DFT results

Si(100)-(2×1), with one OH and one H on each dimer, and every OH on the same side of the row, reaction Si-H* + Ru(EtCp)2 → Si-Ru(EtCp)* + EtCpH (Ru(EtCp)2 = bis(ethylcyclopentadienyl)ruthenium) at a full inhibitor layer of (dimethylamino)trimethylsilane (bound by SiMe3(NMe2) + H* → SiC3H9* + C2H7N; 3.4 per nm²), 1.18 nm² cell, gas at 10 Pa / transition-state theory on optB88-vdW//r2SCAN+rVV10 (remark: not checked against measurements; crowded by its periodic images; from a constrained structure, not a true saddle; with estimated vibrations) / decadic logarithm of the rate coefficient in s⁻¹ for reaction out of the adsorbed state at 250 °C -64.0
(2×1)-reconstructed Ge(100) surface with each dimer atom capped by a single Cl, etch step (*Ge)2(*GeCl)GeCl + H2O(g) + H2O(g) → (*Ge)2(*GeCl)Ge(OH) + HCl(g) + H2O(g) (H2O replacing Cl, with a second H2O as the proton's relay), 1.28 nm² cell / RPBE//r2SCAN+rVV10 (remark: not checked against measurements) / coadsorption energy E_coads of both reactant molecules (negative = bound) 0.20 eV / reaction energy from separated reactants to separated products 0.44 eV / energy of the adsorbed products relative to the separated reactants 0.27 eV / total desorption energy of the two gaseous products 0.17 eV
bare Cu(111), reaction phenol → OPh* + H* (by O-H scission), 0.88 nm² cell / RPBE//r2SCAN+rVV10 (remark: r2SCAN+rVV10 missed its lab check on barriers) / activation barrier relative to the adsorbed state 1.27 eV / apparent barrier (transition state vs. separated reactants) 1.92 eV
phenol adsorbed on bare TiN(100), coverage 0.86 per nm², intact / rev-vdW-DF2 (remark: the same calculation in r2SCAN+rVV10 missed its lab check) / energy of adsorption, negative when adsorption is favorable -0.93 eV
unsaturated bond on a Ga atom bonded to three N atoms, close to the interface of Al2O3 on Al0.25Ga0.75N(0001), 0.9 Å into the Al0.25Ga0.75N from interface 1, the Ga face, (0001), of Al0.25Ga0.75N against Al2O3, total charge 0, reaction: Ga-H + HF → Ga-F + H2 / RPBE + transition-state theory with a kT/h prefactor (remark: one path at one site in one model; an end point may not be fully relaxed; the products have a lower arrangement; not checked against measurements) / zero-point-corrected log10 of the reverse reaction rate in s⁻¹ at 125 °C 3.0 / zero-point-corrected log10 of the reverse reaction rate in s⁻¹ at 400 °C 7.3
hydroxylated (010) surface of β-Ga2O3 with terminal and bridging OH densities of 5.8 and 5.8 nm⁻², respectively, reaction O-H* + Hf(NEtMe)4 → O-Hf(NEtMe)3* + HNEtMe (first ligand exchange), 1.37 nm² cell / HSE06-D3(BJ)//r2SCAN+rVV10 (remark: not checked against measurements) / E_ads before reaction (negative = bound) -1.65 eV / reaction energy from separated reactants to separated products -1.62 eV / energy of reaction from isolated reactants to isolated products, at the best site identified -2.24 eV / reaction energy ΔE, separated reactants → adsorbed products (before desorption) -2.34 eV / energy of desorption of the gaseous product 0.71 eV
oxygen interstitial near the heterointerface of an amorphous HfO2 film on amorphous InGaZnO4, 3.9 Å into the amorphous HfO2 from interface 1, bonded to 3 Hf + 1 O at charge +2, bonded to 3 Hf at charge -2 / TASK (remark: one site in one model; includes a wider rearrangement of the stack; the defect moves or rebonds away from this site; not converged with the cell's size; its depth differs with its charge; the same calculation in HSE06 missed its lab check) / effective correlation energy U_eff at charge state -1 -0.82 eV
a-Al2O3 (7.2 OH/nm²) after the reaction O-H* + Mo(NtBu)2(NMe2)2 → O-Mo(NtBu)2(NMe2)* + HNMe2, H2 adsorbed, 2.22 nm² cell / transition-state theory on r2SCAN+rVV10 (remark: not checked against measurements; one patch of a glass that a learned potential made; the precursor's own reaction is doubtful; the slab has a lower form) / log10[k_des,mol (s⁻¹)] at 350 °C 13.0 / log10[k_des,mol (s⁻¹)] at 450 °C 13.0